r2SCAN predicts that ScNbAs2 (R3m) has an elastic stiffness constant C11 of 200 GPa, an elastic stiffness constant C12 of 68.0 GPa, an elastic stiffness constant C13 of 89.3 GPa, an elastic stiffness constant C33 of 220 GPa, an elastic stiffness constant C44 of 103 GPa and an elastic stiffness constant C14 of -19.2 GPa.
r2SCAN predicts that Sc₈Fe₂Rh (#12) has a scandium 3d density of states at the Fermi energy per eV per scandium atom of 0.67, an iron 3d density of states at the Fermi energy per eV per iron atom of 0.46 and a rhodium 4d density of states at the Fermi energy per eV per rhodium atom of 0.11.
r2SCAN+rVV10 predicts that Sr₃OTe₂ (#15) has a number of electrons in occupied 2p states per O atom of 5.4, an O 2p-band center vs. VBM (occupied states) of -1.77 eV, a number of electrons in occupied 5s states per Te atom of 1.9, a Te 5s-band center vs. VBM (occupied states) of -9.56 eV, a number of electrons in occupied 5p states per Te atom of 5.4 and a Te 5p-band center vs. VBM (occupied states) of -1.13 eV.
r2SCAN gives Hf2Pt3 (I4/mmm) a shear modulus of 69.2 GPa, a Young's modulus E of 186 GPa, a Poisson coefficient of 0.35, a crystallographic density Dx of 17.8 g/cm3, an incompressibility K of 201 GPa and an A^U of 0.84.
r2SCAN + spin-orbit coupling predicts that Rb3K2IO6 (C2/m) has a r2SCAN+SOC band gap of 2.40 eV.
r2SCAN predicts that BaPtZn2 (R3m) has a barium 5d density of states at the Fermi energy per eV per barium atom of 0.77, a platinum 5d density of states at the Fermi energy per eV per platinum atom of 0.20 and a zinc 3d density of states at the Fermi energy per eV per zinc atom of 0.010.
r2SCAN gives GdCdTiSbO7 (Imma) a formation energy per atom of -2.60 eV/atom.
r2SCAN+rVV10 predicts that Cs₃Rb₅H₈ (#166) has an atomic volume of 28.1 Å³ per atom.
r2SCAN gives NaLiS (#129) a shear modulus of 26.3 GPa, a Young's modulus E of 64.2 GPa, a Poisson coefficient of 0.22, a crystallographic density Dx of 1.97 g/cm3, an incompressibility K of 38.1 GPa and an A^U of 0.22.
r2SCAN predicts that Sc8GeTe4Se3 (R-3m) has a L* of 63, an a* value of -2, a b* (CIELAB color) of 7 and a C* (CIELAB color) of 7.
r2SCAN predicts that Ba₂Pd₃PtAs₄ (#115) has a formation energy per atom of -0.83 eV/atom.
r2SCAN+rVV10 gives C12H12N2S2 (P21) an elastic stiffness constant C44 of 5.2 GPa, an elastic stiffness constant C55 of 7.5 GPa, an elastic stiffness constant C66 of 3.5 GPa, an elastic stiffness constant C15 of 2.6 GPa, an elastic stiffness constant C25 of 0.5 GPa and an elastic stiffness constant C35 of 6.2 GPa.